DFT results

| formula | space group | case | method | result |
|---|---|---|---|---|
| spinel cadmium gallate | - | neutral oxygen vacancy defect, 28-site supercell, all Δμ = 0 relative to the elemental phases | DFT (PBEsol) | ΔEf 3.90 eV |
| orthorhombic ZrTi2TaVN5 | Imm2 | - | SCAN | net spin moment 0.20 μB per atom |